DFT results

compound	system	functional	remark	result
F_O in amorphous In-Zn oxide (In:Zn = 1:5)	charge +1, as a fluoride ion, with F bonded to Zn at 2.10 Å, In at 2.34 Å, Zn at 2.37 Å	r2SCAN	a learned potential made the glass	highest harmonic vibrational frequency of the defect atoms (host fixed) 256 cm^-1; net charge on that F (Bader partitioning) -0.81 e
thermal atomic layer deposition of RuAl from RuH$_{2}$(PF$_{3}$)$_{4}$ followed by Al(CH$_{3}$)$_{3}$ on the Al-terminated RuAl(100) surface	doses: 10 Pa for 2 s then 100 Pa for 10 s, with 5 s purges	a mean-field microkinetic model on r²SCAN+rVV10//rev-vdW-DF2 (worse than guessing on published processes)	this model missed its lab check; growth from the precursor alone may be false; no growth of RuAl, with solid RuP2 favoured; that may be false, as this functional puts deposition too far uphill	net Al GPC at 200 °C 0.00 atoms/nm²; net Ru GPC at 200 °C 0.00 atoms/nm²